At the r2SCAN level, Fe migration by the interstitial mechanism in alpha-quartz GeO2 (space group P3121) (path: the lowest for long-range travel along one line, charge +2) (remark: a rival form or path lies close; not checked against measurements) shows a volume of migration, defined as +∂Em/∂p of 5.9 Å3.